r²SCAN+rVV10 run on BaYAgTe₃ (No. 63) finished: shear modulus = 21 GPa, Young's modulus = 53 GPa
r²SCAN+rVV10 run on RbHgInF₆ (No. 47) finished: shear modulus = 13 GPa, Young's modulus = 34 GPa
r²SCAN run on La₂Hg₃Ga (No. 191) finished: shear modulus = 31 GPa, Young's modulus = 80 GPa
r²SCAN run on Zr₆CoAl₂ (No. 189) finished: shear modulus = 58 GPa, Young's modulus = 148 GPa